With r2SCAN meta-GGA, we obtain for Ni9Si2V (P4/mmm, #123) a mean Bader charge (V) of 1.17 e, a mean Bader charge (Ni) of -0.22 e and a mean Bader charge (Si) of 0.41 e.

Calculations on Ni3P3Sr2 (Immm, #71) with r2SCAN meta-GGA yield a mean Bader charge (Sr) of 1.37 e, a mean Bader charge (Ni) of -0.05 e and a mean Bader charge (P) of -0.86 e.

Calculations on NiO6PbPu (P-31c, #163) with r²SCAN+U yield a mean Bader charge (Pb) of 2.19 e, a mean Bader charge (Ni) of 1.37 e, a mean Bader charge (Pu) of 2.69 e and a mean Bader charge (O) of -1.04 e.

With r2SCAN meta-GGA, we obtain for Au4Pd4Ti (I4/mmm, #139) a mean Bader charge (Ti) of 1.65 e, a mean Bader charge (Pd) of -0.18 e and a mean Bader charge (Au) of -0.23 e.

Calculations on AuRuZr2 (P4/mmm, #123) with r2SCAN meta-GGA yield a mean Bader charge (Zr) of 1.53 e, a mean Bader charge (Ru) of -1.65 e and a mean Bader charge (Au) of -1.42 e.

Calculations on PbS4Sc2 (Pnma, #62) with r2SCAN meta-GGA yield a mean Bader charge (Pb) of 1.16 e, a mean Bader charge (Sc) of 1.89 e and a mean Bader charge (S) of -1.23 e.

Calculations on AlF6LiRb2 (R-3m, #166) with r2SCAN meta-GGA yield a mean Bader charge (Rb) of 0.91 e, a mean Bader charge (Li) of 0.93 e, a mean Bader charge (Al) of 2.63 e and a mean Bader charge (F) of -0.90 e.

Calculations on GeNa2Te4U (P2/m, #10) with r²SCAN+rVV10 yield a mean Bader charge (Na) of 0.85 e, a mean Bader charge (U) of 1.77 e, a mean Bader charge (Ge) of 0.55 e and a mean Bader charge (Te) of -1.00 e.

Calculations on ordered YMg0.5Zn0.5 (P4/mmm, #123) with r2SCAN meta-GGA yield a mean Bader charge (Y) of 1.25 e, a mean Bader charge (Mg) of -0.74 e and a mean Bader charge (Zn) of -1.76 e.

Calculations on Ce3Au2Sb3 (P63/mmc) with r²SCAN+rVV10 yield a mean Bader charge (Ce) of 1.57 e, a mean Bader charge (Au) of -0.93 e and a mean Bader charge (Sb) of -0.94 e.

Calculations on As4BaCuHf2 (Cmcm, #63) with r2SCAN meta-GGA yield a mean Bader charge (Ba) of 1.33 e, a mean Bader charge (Hf) of 1.85 e, a mean Bader charge (Cu) of 0.15 e and a mean Bader charge (As) of -1.30 e.

Calculations on AsF4Tl (C2, #5) with r2SCAN meta-GGA yield a mean Bader charge (Tl) of 0.90 e, a mean Bader charge (As) of 2.06 e and a mean Bader charge (F) of -0.74 e.

Calculations on LaPd3Y6 (Cmc2_1, #36) with r2SCAN meta-GGA yield a mean Bader charge (La) of 0.64 e, a mean Bader charge (Y) of 1.20 e and a mean Bader charge (Pd) of -2.60 e.

Calculations on AlGa4Sr2Zn3 (P-4m2, #115) with r2SCAN meta-GGA yield a mean Bader charge (Sr) of 1.35 e, a mean Bader charge (Zn) of -0.30 e, a mean Bader charge (Ga) of -0.70 e and a mean Bader charge (Al) of 1.01 e.

Calculations on Ga7La3Ni4 (C2/m, #12) with r2SCAN meta-GGA yield a mean Bader charge (La) of 1.41 e, a mean Bader charge (Ni) of -0.67 e and a mean Bader charge (Ga) of -0.22 e.

Calculations on Sc3Sn (P63/mmc) with r2SCAN meta-GGA yield a mean Bader charge (Sc) of 0.82 e and a mean Bader charge (Sn) of -2.47 e.

Calculations on Cd3Cl2O6Se2 (C2/m, #12) with r2SCAN meta-GGA yield a mean Bader charge (Cd) of 1.37 e, a mean Bader charge (Se) of 2.05 e, a mean Bader charge (Cl) of -0.68 e and a mean Bader charge (O) of -1.14 e.

With r²SCAN+rVV10, we obtain for In2MnSSe3 (P1, #1) a mean Bader charge (Mn) of 1.14 e, a mean Bader charge (In) of 1.17 e, a mean Bader charge (Se) of -0.84 e and a mean Bader charge (S) of -0.98 e.

With r²SCAN+U, we obtain for FeO4Ta (Pna2_1, #33) a mean Bader charge (Fe) of 1.97 e, a mean Bader charge (Ta) of 3.04 e and a mean Bader charge (O) of -1.25 e.

Calculations on B4GaNa3O9 (P2_1/m, #11) with r2SCAN meta-GGA yield a mean Bader charge (Na) of 0.89 e, a mean Bader charge (Ga) of 1.95 e, a mean Bader charge (B) of 2.42 e and a mean Bader charge (O) of -1.59 e.

Calculations on Br6H16HgN4 (P4/mnc, #128) with r²SCAN+rVV10 yield a mean Bader charge (N) of -1.16 e, a mean Bader charge (H) of 0.48 e, a mean Bader charge (Hg) of 0.71 e and a mean Bader charge (Br) of -0.63 e.

With r²SCAN+rVV10, we obtain for C6H4Cu2N2S2 (Ama2) a mean Bader charge (Cu) of 0.60 e, a mean Bader charge (C) of 0.24 e, a mean Bader charge (N) of -1.37 e, a mean Bader charge (H) of 0.09 e and a mean Bader charge (S) of -0.12 e.

Calculations on Ir4Sc11 (Fm-3m, #225) with r2SCAN meta-GGA yield a mean Bader charge (Sc) of 1.38 e and a mean Bader charge (Ir) of -3.80 e.

With r2SCAN meta-GGA, we obtain for B6CeCo12 (R-3m, #166) a mean Bader charge (Ce) of 1.66 e, a mean Bader charge (Co) of 0.05 e and a mean Bader charge (B) of -0.38 e.

Calculations on F8Hg2Na (C2/m, #12) with r²SCAN+rVV10 yield a mean Bader charge (Na) of 0.91 e, a mean Bader charge (Hg) of 1.76 e and a mean Bader charge (F) of -0.55 e.

Calculations on Cu2GaLaSi (P4/nmm, #129) with r2SCAN meta-GGA yield a mean Bader charge (La) of 1.53 e, a mean Bader charge (Cu) of -0.45 e, a mean Bader charge (Ga) of -0.15 e and a mean Bader charge (Si) of -0.49 e.

Calculations on BaYAgS3 (P21/m) with r²SCAN+rVV10 yield a mean Bader charge (Ag) of 0.24 e, a mean Bader charge (Ba) of 1.49 e, a mean Bader charge (Y) of 2.02 e and a mean Bader charge (S) of -1.25 e.

With r2SCAN meta-GGA, we obtain for C2Hf8O (C2/m, #12) a mean Bader charge (Hf) of 0.77 e, a mean Bader charge (C) of -2.31 e and a mean Bader charge (O) of -1.52 e.

Calculations on TiNbVMo (F-43m) with r2SCAN meta-GGA yield a mean Bader charge (Ti) of 1.07 e, a mean Bader charge (Nb) of 0.10 e, a mean Bader charge (V) of 0.20 e and a mean Bader charge (Mo) of -1.37 e.

With r2SCAN meta-GGA, we obtain for C3Nb4Y2Zn3 (C2/c, #15) a mean Bader charge (Y) of 1.68 e, a mean Bader charge (Nb) of 1.21 e, a mean Bader charge (Zn) of -0.83 e and a mean Bader charge (C) of -1.90 e.

With r2SCAN meta-GGA, we obtain for Co3RuSb8 (P2/m, #10) a mean Bader charge (Co) of -0.19 e, a mean Bader charge (Ru) of -0.41 e and a mean Bader charge (Sb) of 0.12 e.

Calculations on La2NaO6Os (P2_1/c, #14) with r2SCAN meta-GGA yield a mean Bader charge (Na) of 0.86 e, a mean Bader charge (La) of 2.17 e, a mean Bader charge (Os) of 2.28 e and a mean Bader charge (O) of -1.25 e.